Computed values

Calculations on a substitutional Te impurity at the P site (Te_P) in AsP (R-3m) (1 in 26) with DFT-LDA (remark: doubtful: it includes the strain energy of another functional's geometry) yield a ΔE_sub of 1.19 eV.
With r²SCAN, we obtain for a substitutional W impurity at the Ta site (W_Ta) in β-Ta2N (1 in 18) a ΔE_sub of 1.43 eV.